Computed values

Within DFT (r2SCAN), RuNiCu (No. 44) (under 7.5 GPa) is found to have an a-axis length of 2.508 Å, a lattice parameter b of 3.593 Å, a cell length c of 7.725 Å, a ρ of 10.65 g cm⁻³, an average distance from each atom to its closest neighbor of 2.508 Å and a shortest bond length from Ni to its first coordination sphere of 2.508 Å.